1. ZnCoSc (space group Imma, No. 74): PBEsol+DMFT largest screened d-shell local moment in the paramagnetic phase 0.186 μB, largest instantaneous d-shell magnetic moment 1.410 μB, mass enhancement m*/m 1.253
2. Al2NP (space group P-4m2, No. 115): DFT-HSE06 calculated band-gap energy 2.13 eV
3. Pt2PdSrO6 (space group Cmmm, No. 65), +4.5% biaxial strain in the (100) plane, other dimensions held: DFT-HSE06 (remark: without LO-TO splitting) highest-frequency Γ mode without LO–TO splitting 654 cm^-1
4. Zr2TiHfS2Se6 (space group P1, No. 1): DFT (LDA) (remark: doubtful: it includes the strain energy of another functional's geometry) alloy formation enthalpy from the Cm parent compounds HfZrSSe3 and TiZrSSe3 3.749 meV per atom